Calculations on HfCp(NMe2)3 adsorbed on Si(100)-(2×1), with one OH and one H on each dimer, and every OH on the same side of the row (non-dissociative adsorption, θ = 0.85 nm⁻²) with RPBE-D3//r2SCAN+rVV10 (remark: not checked against measurements) yield an adsorption energy (negative if bound) of -0.89 eV.
With BEEF-vdW on rev-vdW-DF2 geometries, we obtain for an ordered monolayer of the phosphonic acid C11H25O3P (R-PO(OH)2 → RPO3H* + H*, R = undecyl, H* on a surface anion) on pristine (111) face of Cu2O (Γ = 3.23 molecules nm⁻², 1/cell) (remark: this kind of calculation missed its lab check; such changes were mostly too negative; a non-stoichiometric surface may be more stable; includes a rearrangement of the surface) a change in work function on coating (the step in the vacuum level, with no band bending) of -0.72 eV.
Calculations on the gas-phase reaction BH2(nPr) → BH + C3H8 with CCSD(T)//PBE0-D3(BJ) (remark: not checked against measurements) yield a reaction enthalpy at 298 K of 333.4 kJ/mol.
Calculations on an O atom (bonded to 4 Zn at 1.88 to 2.33 Å) in amorphous In-Ga-Zn-O (In:Ga:Zn = 1:2:1) (defect-free quenched configuration #3) with r2SCAN with semicore states (remark: such values missed their lab check; a learned potential made the glass) yield a quadrupole coupling C_Q of ¹⁷O of 2.45 MHz.
With r2SCAN+rVV10, we obtain for the reaction Ge-H* + SiH2Cl2 → Ge-SiH2Cl* + HCl on Si0.5Ge0.5(100)-(2×1):H (1 H per dimer atom) (1.22 nm² supercell) (remark: one random arrangement of the alloy) a H-Cl distance at the transition state (a bond that the reaction forms) of 1.87 Å, a Si-Ge distance at the transition state (a bond that the reaction forms) of 2.73 Å, a Ge-H distance at the transition state (a bond that the reaction breaks) of 1.80 Å, a Si-Cl distance at the transition state (a bond that the reaction breaks) of 2.77 Å and a lower bound on the transition state's imaginary frequency of 533 cm-1.
Calculations on the reaction O-Zr(NMe2)3* → O-Zr(NMe2)(NMeCH2)* + HNMe2 (hydrogen transfer between ligands; following O-H* + Zr(NMe2)4 → O-Zr(NMe2)3* + HNMe2; the grafted Zr is bonded to one O and one OH of the surface) on α-cristobalite SiO2(101) with 4.9 single silanols per nm² (1.63 nm² cell) with transition-state theory on RPBE//r2SCAN+rVV10 (remark: not checked against measurements; a lower path may exist) yield a log10 of the rate constant of crossing the barrier in s⁻¹ (100 °C) of -5.3, a log10 of the rate constant of crossing the barrier in s⁻¹ (200 °C) of -1.6, a log10 of the rate constant of crossing the barrier in s⁻¹ (300 °C) of 0.8 and a log10 of the rate constant of crossing the barrier in s⁻¹ (400 °C) of 2.5.
With r2SCAN, we obtain for an O atom (neighbours Ga at 1.87 Å (which has 3 O), Ga at 1.89 Å (5 O), Ga at 1.89 Å (5 O); 2.86 Å from the defect) at an O vacancy holding one H (charge 0; as H on metal; the missing O was bonded to 2 Ga and 1 Zn; nearest metals Ga at 1.6 Å, Ga at 1.8 Å, Zn at 2.2 Å, Ga at 2.9 Å and Ga at 3.1 Å) in Ga-Zn-O in the amorphous phase (Ga:Zn at. ratio 5:1) (remark: a learned potential made the glass; it may ionize in a larger cell; this form is never the stable one in HSE06) a net s spin on the atom (in its PAW sphere) of 0.007 electrons and a net p spin on the atom (in its PAW sphere) of 0.063 electrons.
Calculations on a Cl atom (in CH3AlCl; bonded to Al, and to Ru of the surface) of reacted AlMeCl2 (split into CH3AlCl (on Ru) and Cl (on Ru)) on bare (0001)-oriented ruthenium surface (coverage = 0.99/nm2) with PBEsol ΔSCF on r2SCAN+rVV10 geometries (remark: not checked against measurements; other products may be lower) yield a core-level Cl 2p3/2 binding-energy shift (relative to Cl bonded to Al in gaseous AlMeCl2, after adding the adsorbate-free surface's work function) of -2.21 eV.
Calculations on the reaction MoCl5 → MoCl4* + Cl* at a full inhibitor layer of methanethiol (bound by MeSH → CH3S* + ½ H2; 6.2 per nm²), less one molecule per cell, on bare TiN(100) (1.78 nm² cell) with r2SCAN+rVV10 yield a Bader charge of the reacting Ti atom at the transition state of 1.98 e, a Bader charge of the reacting Mo atom at the transition state of 1.71 e and a Bader charge of the reacting Cl atom at the transition state of -0.64 e.
Calculations on the conversion of adsorbed Ir(CH2CHCH2) and adsorbed oxygen into adsorbed Ir(CH2CHCH) and adsorbed OH on Ir(111) with harmonic transition-state theory on r2SCAN+rVV10//rev-vdW-DF2 (remark: the same calculation in rev-vdW-DF2 missed its lab check on barriers) yield a log10 of the forward rate constant in s⁻¹ (200 °C, per site at unit coverages) of -1.9, a log10 of the forward rate constant in s⁻¹ (300 °C, per site at unit coverages) of 0.5, a log10 of the forward rate constant in s⁻¹ (400 °C, per site at unit coverages) of 2.3 and a log10 of the backward rate constant in s⁻¹ (300 °C, per site at unit coverages) of 5.3.
Calculations on the aqueous-phase reaction between HCl and GeH2(OH)(SiH3) forming H2O and GeH2Cl(SiH3) (purely implicit solvation in pure water, undissociated molecules at 1 M) with ωB97M-V/SMD//B3LYP-D4 (remark: checked against only a few measurements) yield a Gibbs energy of reaction at 25 °C of -53.7 kJ/mol and an electronic energy of reaction of -69.0 kJ/mol.
Calculations on the open step edge parallel to [11-2] between (111) terraces of Al3Sc (L12 structure, unreconstructed, one layer high, from the vicinal (243) surface with terraces 8.6 Å wide, second lowest-energy edge termination in PBEsol at midway chemical potentials, whose least coordinated atom is Al with 6 neighbours, with 0.33 fewer Sc atoms per period than the crystal and its terraces would have, for the Sc atom with 9 neighbours within 3.46 Å) with PBEsol yield an outward displacement from the bulk site (normal to the vicinal surface) of -0.04 Å, a mean change in its bond lengths from the bulk of -0.7 % and a centre of its occupied d states (relative to the Fermi level) of -1.38 eV.
Calculations on an O atom (bonded to 2 In and 2 Zn; 3.71 Å from the defect) at an O vacancy (charge +2; the missing O was bonded to 1 In and 3 Zn; nearest metals In at 2.1 Å, Zn at 2.3 Å, Zn at 2.5 Å, Zn at 2.8 Å and Ga at 3.4 Å) in amorphous In-Ga-Zn-O (In:Ga:Zn = 1:1:2) with r2SCAN (remark: such values missed their lab check; a learned potential made the glass) yield a quadrupole coupling C_Q of ¹⁷O of -3.00 MHz and a field-gradient asymmetry η of 0.59.
Calculations on an H atom (of a hydroxyl; nearest O at 1.002 and 1.57 Å; its O has Ga at 1.90 Å (which has 4 O), Ga at 1.90 Å (4 O)) at an O vacancy holding two H (charge +2; as one H on metal and a hydroxyl; the missing O was bonded to 1 In and 2 Ga; nearest metals In at 2.0 Å, Ga at 2.2 Å, Ga at 2.2 Å, Ga at 3.2 Å and In at 3.3 Å) in In-Ga-O in the amorphous phase (In:Ga at. ratio 1:1) with r2SCAN (remark: such values missed their lab check, which had only other elements; a learned potential made the glass; the structure isn't a minimum in HSE06) yield a quadrupole coupling C_Q of ²H of 0.190 MHz and a field-gradient asymmetry η of 0.07.
With optB88-vdW//rev-vdW-DF2, we obtain for MoOBr2 adsorbed on Si-terminated Mo3Si(110) (remark: the same calculation in rev-vdW-DF2 missed its lab check) an adsorption energy (negative if bound) of -4.09 eV and a formation energy (against Mo(s), HBr(g), H2O(g) and H2(g)) of -3.47 eV.
With HISS, we obtain for an interstitial O2 molecule in amorphous InGaZnO4 of low density (4.75 g/cm³) (at a site beside a void where it rests at charge 0 as a triplet O2 molecule, with O bonded to no metal, and O bonded to no metal, Fermi level at the conduction band minimum, against O2 gas) (remark: a learned potential made the glass; not checked against measurements, and a related check on crystals missed; without dispersion; one site in one model) a formation energy (charge 0) of -0.02 eV and a formation energy (charge -1) of -0.82 eV.